Hf₅Zn [P4/mmm] by r2SCAN => colour CIELAB (L*) 77, colour CIELAB (a*) -1, colour CIELAB (b*) 4, colour CIELAB (C*) 4